Calculations on the mean line of the regular In atoms inside the In0.5Ga0.5As in a stack of Al₂O₃-covered, cation-terminated In₀.₅Ga₀.₅As(001) with HSE06 ΔSCF (remark: one small model of the interface; the alloy is an ordered stand-in) yield an In 3d binding energy measured from the In₀.₅Ga₀.₅As valence-band maximum minus that of gaseous InCl₃ measured from the vacuum level of -9.45 eV.

With LAK + Boltzmann transport with a constant mean free path, we obtain for trigonal Al₃Pt₂ (space group #164) (relaxed using the r2SCAN functional) (remark: the same calculation in r2SCAN missed its lab check) an apparent carrier conc. n_Hall at 295 K (from magnitude of avg. RH) of 1.43 ×10²² cm⁻³ and a ratio of Hall mobility to mean free path (in nm) at 295 K of 2.53 cm²/Vs.